Calculated properties

Within RPBE, Mn diffusion along the Σ11 (113)[1-10] symmetric tilt grain boundary in fcc Cu (remark: the same calculation in r2SCAN missed its lab check) is found to have a segregation energy from the Cu lattice interior, most stable bulk site as reference (negative = stable segregation) of -0.07 eV.